MgTiCo6C2 [P4/mmm] by MACE-MPA-0 (machine-learned potential) (remark: without LO-TO splitting) → highest Γ-point phonon frequency 614 cm-1